First-principles data

Within r²SCAN+rVV10, cubic ruthenium tetroxide is found to have an E_form of -0.69 eV/atom. Experiment gives RuO4 (phase not stated) a formation enthalpy of -239.3 kJ/mol.
BaAl₄Se₇ [Pc] was studied in G0W0 from r²SCAN, where its calculated Eg,dir − Eg (G0W0, no excitonic effects) equals 0.00 eV.